When the (110) surface of triclinic BeSi$_7$B$_{55}$As$_7$ in P1 is calculated with r2SCAN+rVV10 (remark: may be polar), the surface energy γ is 2.84 J m-2.

When tetragonal SnBeSb$_2$ in I-42d is calculated with HSE06, the computed energy gap is 0.56 eV.